trigonal GeInIrO6 (P-31c, No. 163) by r²SCAN -> maximum sphere-projected spin moment 0.76 μ_B
rhombohedral AlGa2Pt4Sr (R-3m, No. 166) by r²SCAN -> hyperbolic bandwidth 0.00 eV, average interband ε₂ between 800 and 2500 nm 36
monoclinic C6H21BN3P (Cc, No. 9) by r²SCAN+rVV10 -> hole effective mass at 7° from the normal to the bc plane 12 mₑ, hole effective mass along the b axis 25 mₑ, mh at 7° to [001] 49 mₑ
rhombohedral FeNiSi4 (R-3m, No. 166) by r²SCAN -> G-modulus 74.3 GPa, E 197 GPa, Poisson ratio (ν) 0.32, calculated density 4.93 g cm⁻³, bulk modulus 187 GPa, A^U 0.65
Cs2LiIr(CN)6 (Fm-3m) by r²SCAN -> average Bader volume per Cs atom 42.2 Å^3, average Bader volume per Li atom 3.1 Å^3, average Bader volume per Ir atom 14.1 Å^3, average Bader volume per C atom 11.1 Å^3, average Bader volume per N atom 22.5 Å^3
orthorhombic CeCl5Cs2 (Pnma, No. 62) by r²SCAN+U -> volume magnetization μ0M 0.043 T
rhombohedral AsCl6NaTl2 (R-3, No. 148) by r²SCAN+rVV10 -> ΔHf -1.25 eV/atom
RbCuVCl6 (C2) by r²SCAN+U+rVV10 -> avg. Bader charge (Rb) 0.89 e, avg. Bader charge (Cu) 1.02 e, avg. Bader charge (V) 1.78 e, avg. Bader charge (Cl) -0.62 e
hexagonal C3Ca3IrN3 (P63/m, No. 176) by r²SCAN -> calculated minimum direct band gap with spin-orbit coupling 1.31 eV
tetragonal BiIrMg2 (P4/mmm, No. 123) by r²SCAN -> small-sphere absorption in water over the 400–700 nm range 20 μm²/μm³, small-sphere absorption in water over the 700–1350 nm range 3.8 μm²/μm³
Y6C2NTe3 (C2/m) by r²SCAN -> average Bader volume per Y atom 15.2 Å^3, average Bader volume per C atom 22.3 Å^3, average Bader volume per N atom 19.5 Å^3, average Bader volume per Te atom 35.8 Å^3
Cs2LiHSe (Amm2) by r²SCAN + spin-orbit coupling -> energy separation of the spin-split valence bands 83 meV, conduction-band spin splitting 5 meV
tetragonal AgBPdPt2 (P4/mmm, No. 123) by r²SCAN -> ε1 at 633 nm -13, imaginary permittivity ε″ at 633 nm 27
triclinic Mn2O3 (P-1, No. 2) by r²SCAN+U -> E_above_hull 63 meV per atom, calculated density 4.61 g cm⁻³ [experiment: Mn2O3 (α, Ia-3): density 4.89 g/cm³ (298 K)]
orthorhombic Al3Cu2NiY2Zr (Amm2, No. 38) by r²SCAN -> avg. Bader charge (Y) 1.59 e, avg. Bader charge (Zr) 1.40 e, avg. Bader charge (Ni) -2.83 e, avg. Bader charge (Cu) -1.76 e, avg. Bader charge (Al) 0.59 e
orthorhombic As4Rh4Y3 (Immm, No. 71) by r²SCAN -> principal component of the electric field gradient at the rhodium site 4.27 ×10²¹ V/m², Rh quadrupolar asymmetry parameter ηQ 0.90
trigonal AcCs3S9U2 (P-3m1, No. 164) by r²SCAN+rVV10 -> avg. Bader charge (Cs) 0.83 e, avg. Bader charge (Ac) 2.07 e, avg. Bader charge (U) 2.19 e, avg. Bader charge (S) -0.99 e
orthorhombic GaHfIr (Pnma, No. 62) by r²SCAN -> principal component of the electric field gradient at the hafnium site 9.88 ×10²¹ V/m², Hf quadrupolar asymmetry parameter ηQ 0.26, Hf quadrupolar coupling magnitude 805 MHz, highest Hf NQR frequency 171 MHz, principal component of the electric field gradient at the gallium site 5.38 ×10²¹ V/m², Ga quadrupolar asymmetry parameter ηQ 0.87
orthorhombic H8LiN3 (C2221, No. 20) by r²SCAN+rVV10 -> nearest-neighbour N–H distance 1.02 Å, nearest-neighbour Li–N distance 2.04 Å
UIn3 (Pm-3m) by r²SCAN -> unscreened plasma frequency 4.86 eV, Fermi-surface rms average of vF 7.33 ×10⁵ m/s, ρ0λ product 16.5 ×10⁻¹⁶ Ω m²
cubic Ni4SnU (F-43m, No. 216) by r²SCAN -> maximum sphere-projected spin moment 1.72 μ_B
hexagonal Br2Cl12Sr7 (P-6, No. 174) by r²SCAN+rVV10 -> E_above_hull 30 meV per atom, cohesion energy 4.38 eV/atom, calculated density 3.59 g cm⁻³
orthorhombic B7RuSc3 (Cmcm, No. 63), recoil-free γ-ray resonance absorption by ruthenium-99 by r²SCAN -> Ru Mössbauer shift δ (w.r.t. Ru metal) -0.09 mm/s, Ru quadrupole coupling constant -0.11 mm/s, principal component of the electric field gradient at the ruthenium site -1.37 ×10²¹ V/m², Ru quadrupolar asymmetry parameter ηQ 0.75
tetragonal Ba3S7Zr2 (I4/mmm, No. 139) by r²SCAN+rVV10 -> hole effective mass in the ab plane 1.6 mₑ, hole effective mass along the c axis 0.74 mₑ